formula, space group, system, method, remark, result
cubic InCuIrHf, F-43m, -, LDA, -, DOS near E_F (about ±0.2 eV) 0.599 states/eV per atom; Fermi velocity averaged over the Fermi surface 4.432 10⁵ m/s
Ir5In, P-62m, on the lattice of Pt5In, OFR2, -, DOS near E_F (about ±0.2 eV) 0.954 states/eV per atom
tetragonal AlPdAgZr, I-4m2, keeping the ZrRhPdAl lattice, HSE06, -, DOS near E_F (about ±0.2 eV) 0.314 states/eV per atom; Fermi velocity averaged over the Fermi surface 4.490 10⁵ m/s
tetragonal AlTi2HfB, P4/mmm, -, r2SCAN, -, DOS near E_F (about ±0.2 eV) 0.536 states/eV per atom
tetragonal NiLiMg2, P4/mmm, keeping the Mg2PdNi lattice, WC, -, DOS near E_F (about ±0.2 eV) 0.469 states/eV per atom; highest spin moment of any atom 0.000 μ_B
trigonal AlGa2PSb2, P3m1, +1% (10-10) biaxial strain, r2SCAN, -, DOS near E_F (about ±0.2 eV) 0.027 states/eV per atom; E_strain 2.072 meV/atom; average in-plane stress (σ_xx + σ_yy)/2 (tensile > 0) 1.255 GPa
tetragonal AlIr2ZrCa, I-4m2, -, r2SCAN, -, DOS near E_F (about ±0.2 eV) 0.476 states/eV per atom; isotropically averaged Drude plasma energy 3.432 eV; intraband plasma frequency ω_p (E ∥ ab) 3.297 eV; intraband plasma frequency ω_p (E ∥ c) 3.686 eV; direction-averaged ρλ 19.14 10⁻¹⁶ Ω m²; ρ_0λ within the basal plane 21.76 10⁻¹⁶ Ω m²
trigonal Ni2ScCaAs2, P-3m1, keeping the CaYNi2As2 lattice, vdW-DF-C09, -, DOS near E_F (about ±0.2 eV) 0.597 states/eV per atom
tetragonal NiV, P4/mmm, -, LDA, -, DOS near E_F (about ±0.2 eV) 0.876 states/eV per atom; Fermi velocity averaged over the Fermi surface 3.846 10⁵ m/s
hexagonal Al2Ti6P, P-62m, -, LDA, -, DOS near E_F (about ±0.2 eV) 0.849 states/eV per atom
orthorhombic Ag2Ca, Imma, -3% (010) biaxial strain, LDA, -, DOS near E_F (about ±0.2 eV) 0.378 states/eV per atom; E_strain 19.85 meV/atom; average in-plane stress (σ_xx + σ_yy)/2 (tensile > 0) -5.123 GPa
cubic SnAgTa6, Pm-3, -, MS-PBEl, "doubtful: the average over energy may be far from the value at the Fermi level itself, and can even change the other way", DOS near E_F (about ±0.2 eV) 1.391 states/eV per atom